Calculated properties

La₃Mg₂Zn (Cmmm, orthorhombic) by r²SCAN => ratio of absorption cross-section to particle volume for a small sphere suspended in water at wavelengths of 400 to 700 nm 20 μm²/μm³, ratio of absorption cross-section to particle volume for a small sphere suspended in water at wavelengths of 700 to 1350 nm 4.6 μm²/μm³
ZrRhPdAl (I4̄m2, tetragonal) by r²SCAN => ratio of absorption cross-section to particle volume for a small sphere suspended in water at wavelengths of 400 to 700 nm 12 μm²/μm³, ratio of absorption cross-section to particle volume for a small sphere suspended in water at wavelengths of 700 to 1350 nm 4.1 μm²/μm³
CaMg₂Si₂ (I4/mmm, tetragonal) by r²SCAN => ratio of absorption cross-section to particle volume for a small sphere suspended in water at wavelengths of 400 to 700 nm 12 μm²/μm³, ratio of absorption cross-section to particle volume for a small sphere suspended in water at wavelengths of 700 to 1350 nm 3.8 μm²/μm³
CaHg4F12 (I4/mmm) by r²SCAN => ratio of absorption cross-section to particle volume for a small sphere suspended in water at wavelengths of 400 to 700 nm 9.5 μm²/μm³, ratio of absorption cross-section to particle volume for a small sphere suspended in water at wavelengths of 700 to 1350 nm 29 μm²/μm³
NbRhPdCu (I4̄m2, tetragonal) by r²SCAN => ratio of absorption cross-section to particle volume for a small sphere suspended in water at wavelengths of 400 to 700 nm 9.2 μm²/μm³, ratio of absorption cross-section to particle volume for a small sphere suspended in water at wavelengths of 700 to 1350 nm 3.3 μm²/μm³
Au₅Zn₃ (P4/mmm, tetragonal) by r²SCAN => ratio of absorption cross-section to particle volume for a small sphere suspended in water at wavelengths of 400 to 700 nm 23 μm²/μm³, ratio of absorption cross-section to particle volume for a small sphere suspended in water at wavelengths of 700 to 1350 nm 1.4 μm²/μm³
Sr₂PtBr (P2₁/m, monoclinic) by r2SCAN+rVV10 => ratio of absorption cross-section to particle volume for a small sphere suspended in water at wavelengths of 400 to 700 nm 20 μm²/μm³, ratio of absorption cross-section to particle volume for a small sphere suspended in water at wavelengths of 700 to 1350 nm 11 μm²/μm³
Sc₄RhPt₃ (P4/mmm, tetragonal) by r²SCAN => ratio of absorption cross-section to particle volume for a small sphere suspended in water at wavelengths of 400 to 700 nm 30 μm²/μm³, ratio of absorption cross-section to particle volume for a small sphere suspended in water at wavelengths of 700 to 1350 nm 5.7 μm²/μm³
LaAu₂Ge₂ (I4/mmm, tetragonal) by r²SCAN => ratio of absorption cross-section to particle volume for a small sphere suspended in water at wavelengths of 400 to 700 nm 14 μm²/μm³, ratio of absorption cross-section to particle volume for a small sphere suspended in water at wavelengths of 700 to 1350 nm 6.3 μm²/μm³
Mg₆AuZn₂ (P3̄m1, trigonal) by r²SCAN => ratio of absorption cross-section to particle volume for a small sphere suspended in water at wavelengths of 400 to 700 nm 7.4 μm²/μm³, ratio of absorption cross-section to particle volume for a small sphere suspended in water at wavelengths of 700 to 1350 nm 1.5 μm²/μm³
RuTa₃S₆ (P6₃22, hexagonal) by r²SCAN => ratio of absorption cross-section to particle volume for a small sphere suspended in water at wavelengths of 400 to 700 nm 11 μm²/μm³, ratio of absorption cross-section to particle volume for a small sphere suspended in water at wavelengths of 700 to 1350 nm 5.3 μm²/μm³
ScAgAuAl (F-43m) by r²SCAN => ratio of absorption cross-section to particle volume for a small sphere suspended in water at wavelengths of 400 to 700 nm 19 μm²/μm³, ratio of absorption cross-section to particle volume for a small sphere suspended in water at wavelengths of 700 to 1350 nm 5.0 μm²/μm³